Computed values

## In<sub>5</sub>P<sub>3</sub>Te<sub>3</sub> (space group #17)
r2SCAN+rVV10 results
net moment: 0.00 μB per atom